Calculated properties

formula	space group	case	functional	remark	result
bare Si0.5Ge0.5(100), with buckled dimers (p(2×2))	-	one impact of a neutral 35 eV Ar atom, incident along the normal, aimed at a point 0.1 Å from the highest Si atom, on a line that passes 0.10 Å from Si 0.9 Å below the top and 1.97 Å from Ge 3.1 Å below the top, slab at 0 K, at the moment of the greatest force on the projectile	RPBE on r²SCAN geometries	not checked against measurements; one trajectory, not a mean	E_pot relative to the resting slab plus the isolated projectile 17.43 eV
clean (110)-oriented InSb surface	-	reaction Al(CH3)3(g) → Al(CH3)2* + CH3* (dissociative adsorption; Al(CH3)2 goes to the Sb atom and CH3 to the In atom) at two bonded surface atoms (bare In and bare Sb), 1.80 nm² supercell	RPBE//r²SCAN+rVV10	r2SCAN+rVV10 missed its lab check on barriers	activation energy from the adsorbed state 0.29 eV; ΔETS with reactants at infinite separation as reference 0.50 eV; activation energy of the reverse reaction 0.18 eV; energetic span of the reaction path (largest rise from any state to a later one) 0.50 eV
adsorbed WO2Cl2 on the Si-terminated tetragonal-phase WSi2(112) slab with a preadsorbed CH3 coverage of 4.8 nm⁻²	-	supercell area of 1.24 nm²	rev-vdW-DF2	this method missed its lab check on clean surfaces; the surface itself rearranges; the layer rearranges into a higher form than its reference, and a lower one may exist; it may split as it lands	ΔE_ads relative to the clean surface (positive = weaker adsorption) 1.80 eV
NbSi2	P6222	freestanding [10-10]-oriented nanowire, 0.97 nm in diameter,, 42 atoms per unit cell, composition Nb14Si28	PBEsol on rescaled r²SCAN geometries	-	Fermi-level DOS per atom 0.400 states/(eV atom)
uncharged aqueous species [Ti(NH3)(OH)4(H2O)]	-	distorted octahedral coordination, spin singlet	ωB97M-V/SMD//B3LYP-D4 with no outer waters	-	HOMO energy -10.539 eV; LUMO energy (may be a diffuse state) 0.623 eV; continuum solvation energy -172.5 kJ mol⁻¹; dipole moment 13.33 D
clean (110)-oriented GaSb surface	-	reaction SbH3(g) → SbH2* + H* (dissociative adsorption; SbH2 goes to the Ga atom and H to the Sb atom) at two bonded surface atoms (bare Ga and bare Sb), 1.58 nm² supercell	rev-vdW-DF2//r²SCAN+rVV10	not checked against measurements	binding energy before reaction (negative if bound) -0.49 eV; reaction energy from separated reactants to product -0.31 eV
hydroxylated monoclinic HfO2(-111), with 2.3 terminal OH and 2.3 bridging OH per nm²	-	band of the bend of OH bonded to two Hf (the highest in wavenumber of 4 such; one mode per cell) at the reacting site after the step O-H* + SiCl4 → O-SiCl3* + HCl, 1.3 nm² cell	r²SCAN+rVV10	not checked against measurements; the product may have lower forms	out-of-plane IR intensity per cell 2.9 km/mol
clean Si(111)-2×2 with adatoms	-	band of the Si-B stretch of BH3 bonded to Si (one mode per cell) at the reacting site after the step B2H6(g) → BH3* + BH3(g) (at an adatom and the nearest rest atom (bare Si and bare Si)), 1.5 nm² surface cell	GGA-PBEsol	the product may have lower forms	wave number (harmonic) 557 cm-1
clean AlN(10-10) slab	-	surface Al atom (bonded to 3 N, and to N of the adsorbate; level with the adsorbate-free surface's top heavy atom) beside reacted SiMe3(NHSiMe3) (split into C5H16NSi2 (on Al and N) and CH3 (on Al)), adsorbed at a surface density of 0.59 × 10¹⁴ per cm²	HSE06 ΔSCF on r²SCAN+rVV10 geometries	its lab check passed, but had no case like this; other products may be lower	Al 2p3/2 core-level shift with respect to the substrate line 0.32 eV
amorphous In-Ga-Zn oxide (In:Ga:Zn = 2:3:1)	-	O atom (bonded to 2 In and 2 Ga; 2.46 Å from the defect) at interstitial H (charge -1; as H on metal; nearest metals Ga at 1.9 Å, Ga at 2.0 Å, In at 2.0 Å, Zn at 2.6 Å and In at 3.3 Å)	r²SCAN	such values missed their lab check; a learned potential made the glass; usually not the lowest form at this charge	¹⁷O quadrupolar coupling constant C_Q -3.37 MHz; electric field gradient asymmetry parameter 0.79
c-In2O3	-	pair made of F in an interstitial position and Zn substituting for In (F_{i}–Zn_{In}), charge -1, spin 1/2, on the In site with 6 O at a mean 2.18 Å, about C1 symmetry, nucleus: In with 1 F at 2.15 Å and 6 O at 2.15 to 2.28 Å, 2.2 Å from the atom with the most spin	HSE	-	NQCC of ¹¹⁵In -100 MHz; asymmetry parameter η 0.87; Voronoi spin population of the atom -0.004 electrons; net s-electron spin within the atom's projector augmented-wave sphere -0.003 electrons; p-projected spin magnetization within the atom's PAW sphere -0.004 electrons
transition state for the gas-phase protolysis reaction Ta(NH2)Br4 + NH3 → Ta(NH2)2Br3 + HBr	-	elementary reaction 1 of 2 in the spin-singlet route	ωB97X-D3(BJ)	-	H-Br bond distance (bond that forms during the reaction) 2.15 Å; MBO of the H–Br bond that forms in the reaction 0.25
Mo3Si	Pm-3n	Cl migration by the interstitial mechanism, under 1 bar of Cl2, as if the solution stayed dilute and no compound formed	RPBE + harmonic transition-state theory on rescaled r²SCAN geometries and vibrations	not checked against measurements; one hop wasn't confirmed by a DFT saddle, so a barrier may be higher	base-10 logarithm of the permeability in atoms per meter per second at 100 °C -87.7; base-10 logarithm of the permeability in atoms per meter per second at 400 °C -41.0; base-10 logarithm of the permeability in atoms per meter per second at 800 °C -19.3
hydrogen-passivated germanium (110) surface outside the reaction site	-	reaction F* + H* → HF(g) (recombinative desorption) at two top atoms that face each other across a trough (Ge-F and Ge-H), 1.36 nm² supercell	rev-vdW-DF2//r²SCAN+rVV10	not checked against measurements	reaction energy including product desorption 1.85 eV; pre-desorption reaction energy (to adsorbed products) 1.64 eV; desorption energy of the gaseous product 0.22 eV
ZrSiO4	I41/amd	pair made of Y substituting for Zr and N substituting for O (Y_{Zr}–N_{O}), charge 0, spin 1, about Cs symmetry, nucleus: O with 1 Si at 1.58 Å, 1 Zr at 2.16 Å and 1 Y at 2.38 Å, 2.61 Å from the atom with the most spin	HSE	-	p-projected spin magnetization within the atom's PAW sphere 0.038 electrons
TiF3 on Si/Ti-terminated Ti5Si3(0001)	-	-	detailed balance with unit sticking on RPBE//rev-vdW-DF2	the same calculation in rev-vdW-DF2 missed its lab check on binding energies; the program warned about an electronic state	log₁₀ of the desorption rate coefficient in s⁻¹ at 200 °C -7.1; log₁₀ of the desorption rate coefficient in s⁻¹ at 300 °C -2.7; log₁₀ of the desorption rate coefficient in s⁻¹ at 400 °C 0.3
Si vacancy containing 4 H atoms close to the interface between Si3N4 and the underlying Si(001)	-	depth in Si = 1.2 Å, relative to interface 1	r²SCAN	one site in one model; includes a wider rearrangement of the stack; its rebonding leaves an atom further out short of a bond; not checked against measurements	total detachment energy of 4 H to free atoms at unchanged charge state 0 11.34 eV; binding energy relative to 4 free H atoms (positive if bound), Fermi level at the VBM of Si 11.34 eV
wurtzite GaN	P63mc	Cd on Ga's site next to In on Ga's site, charge 0, spin 1/2, about Cs symmetry, nucleus: Ga with 4 N at 1.94 to 1.95 Å, 4.36 Å from the atom with the most spin, mean of 2 alike	HSE	the isotropic part lacks core polarization	gallium-69 contact hyperfine constant -10.7 MHz; ⁶⁹Ga anisotropic hyperfine parameter b (A∥ = a + 2b) 0.72 MHz
gaseous ZrCl3(dmae)	-	name: trichloro(2-dimethylaminoethoxo)zirconium	G0W0@ωB97X-D3(BJ)//ωB97X-D3(BJ)	not checked against measurements	binding energy of occupied level 13, counted from the highest, with levels of like energy grouped 15.5 eV; binding energy of occupied level 14, counted from the highest, with levels of like energy grouped 16.2 eV; binding energy of occupied level 15, counted from the highest, with levels of like energy grouped 16.8 eV; binding energy of occupied level 16, counted from the highest, with levels of like energy grouped 17.6 eV; binding energy of occupied level 17, counted from the highest, with levels of like energy grouped 20.2 eV; binding energy of occupied level 18, counted from the highest, with levels of like energy grouped 22.0 eV
additional iridium atom in the amorphous LaAlO3 matrix	-	charge state q = +1, arithmetic mean over cells	r²SCAN	a learned potential made the glass; an electronic state is unsure; a saddle is unconfirmed	Bader net charge qB of Ir at the top of the migration barrier 0.20 e; M_tot (migration transition state) 1 Bohr magnetons; nearest-neighbour distance of Ir at the migration saddle point 1.90 Å; saddle-point strain energy of the amorphous network during migration 4.30 eV
Al8SbAs7	F-43m	N on As's site, an ordered alloy, on the 24g site with 4 Al neighbours at a mean 2.47 Å	HSE	-	distance between N and its nearest neighbor Al in the 0 charge state 2.02 Å; displacement of N from the lattice site in charge state 0 0.01 Å
beta-MoSi2	P6222	Pt in an interstitial position (Pt_{i}), growth conditions chosen to minimise the dopant's formation energy, Pt chemical potential -1.04 eV referenced to the element	r²SCAN with HSE06 band edges	an unsure finite-size correction; a lower state may be missing; not checked against measurements	defect formation energy of the 0 charge state for EF at the valence band edge 5.00 eV; defect formation energy of the -2 charge state for EF at the valence band edge 6.08 eV; E_form (EF at midgap) 5.00 eV
amorphous In-Ga-Zn oxide (In:Ga:Zn = 1:3:6)	-	Zn atom (bonded to 4 O; 2.14 Å from the defect) at an O vacancy (charge 0; the missing O was bonded to 1 In, 1 Ga and 2 Zn; nearest metals In at 1.6 Å, Ga at 1.9 Å, Zn at 2.1 Å, Zn at 2.1 Å and Zn at 3.5 Å)	r²SCAN	such values missed their lab check; a learned potential made the glass	nuclear quadrupole coupling constant C_Q of ⁶⁷Zn 42.9 MHz; electric field gradient asymmetry parameter 0.09
additional yttrium atom in the amorphous La2O3 matrix	-	charge state q = +3, arithmetic mean over cells	PBEsol on r²SCAN geometries	not checked against measurements; a learned potential made the glass; a saddle is unconfirmed; the glass settles at the lowest site, which raises the barrier; a lower path may be missing	migration barrier over 10 Å from the lowest-energy site 5.34 eV